DFT results

crystal; symmetry; system; method; atomic volume [Å³/atom]
FeCrSiGe; P2₁; biaxially strained by +1% in the (100) plane; DFT-PBEsol; 12.1